Simulation summary

Calculations on a C atom (in C7H11HfN; bonded to 3 H and N; one of 2 alike) of the adsorbed product of the step O-H* + O-Hf(C5H5)(NMe2)2* → (O)2Hf(C5H5)(NMe2)* + HNMe2 (earlier: HfCp(NMe2)3 binds at O-H and loses NMe2 as HNMe2) on hydroxylated (001) surface of monoclinic HfO2 with 7.6 bridging OH groups per nm² (adsorbed at an areal density of 0.95/nm²) with HSE06 ΔSCF on r²SCAN+rVV10 geometries (remark: its lab check passed, but had no case like this; the product may have lower forms) yield a C 1s BE (vs. E_vac of the adsorbate-free surface, one-point calibration to experiment) of 290.32 eV.
Calculations on a C atom (in C4H12NO3Si; bonded to 3 H and C; C-C 1.52 Å) of the adsorbed product of the step O-SiH2(NEt2)* + O3 → O-SiH2(NEtCHMe-OOOH)* (earlier: SiH2(NEt2)2 binds at O-H and loses NEt2 as HNEt2) on OH-terminated α-cristobalite SiO2(101) bearing 4.9 single Si–OH groups per square nanometer (adsorbed at an areal density of 0.61/nm²) with HSE06 ΔSCF on r²SCAN+rVV10 geometries (remark: its lab check passed, but had no case like this; the product may have lower forms) yield a C 1s BE (vs. E_vac of the adsorbate-free surface, one-point calibration to experiment) of 290.09 eV.